Simulation summary

## tetragonal lead(II,IV) oxide, P_{O} defect (site 2 of 2), 1 out of 16
DFT-PBEsol results
remark: doubtful
calculated widest gap near the Fermi level: 0.642 eV
experiment: undoped Pb3O4 (red lead, P42/mbc): band gap = 2.14 eV

## lead sesquioxide, (001) film, thickness ≈ 9 Å
DFT-HSE06 results
electron affinity: 4.05 eV

## Mg2HgSe3 (Cc)
DFT-r2SCAN results
energy of formation: -1.05 eV/atom

## BiInCuCo (Pmc2₁)
PET-OMat-S (machine-learned potential) results
lowest optical phonon at the zone centre (negative if imaginary): 59.93 cm⁻¹